Compound	Symmetry	Functional	Calculated energy gap [eV]
U₂Ni₂In	P4/mbm, no. 127	r²SCAN	0.00